Simulation summary

| compound | space group | functional | calculated minimum vertical gap between the valence and conduction bands [eV] |
|---|---|---|---|
| Ac2GeI2 | R-3m | HSE06 | 0.87 |